First-principles data

DFT (r2SCAN) run on cubic aluminium phosphide, titanium interstitial defect (Ti_i) (remark: the spin is unsure; a lower state may be missing) finished: on-site magnetic moment of Ti in the +1 charge state, integrated over the PAW sphere = 1.80 Bohr magnetons
DFT (r2SCAN) run on ferroelectric lithium metatantalate [R3c], titanium on the tantalum site (Ti_Ta) (remark: this charge state isn't settled) finished: on-site magnetic moment of Ti in the +2 charge state, integrated over the PAW sphere = -0.03 Bohr magnetons, on-site magnetic moment of Ti in the -2 charge state, integrated over the PAW sphere = 0.68 Bohr magnetons
DFT (r2SCAN) run on wurtzite beryllia [P6_3mc], titanium on the beryllium site (Ti_Be) (remark: the spin is unsure) finished: on-site magnetic moment of Ti in the 0 charge state, integrated over the PAW sphere = 1.66 Bohr magnetons, on-site magnetic moment of Ti in the -1 charge state, integrated over the PAW sphere = 2.02 Bohr magnetons